First-principles data

β-ZrF4(100) with one added ZrF4 unit, ligand transfer F* + SiCl2(CH3)2 → Cl* + SiFCl(CH3)2, which hands Cl to the added Zr atom (originally bonded to 6 F), 1.54 nm² cell
functional: ωB97M-V//r²SCAN+rVV10
remark: r2SCAN+rVV10 missed its lab check on barriers
E<sub>a</sub> from the adsorbed state: 0.64 eV
energy of the TS referenced to the separated reactants: -0.02 eV
transition-state energy relative to the adsorbed products: 0.88 eV
overall activation barrier including product desorption (maximum energy increase from any state to a subsequent one): 0.92 eV

gaseous InF2, name: indium difluoride
functional: binary-encounter-Bethe (BEB) theory on Hartree-Fock orbitals with an ωB97M-V threshold
remark: not checked against measurements
total electron-impact ionization cross section at the peak: 5.59 Å²
electron energy at the ionization cross section maximum: 114 eV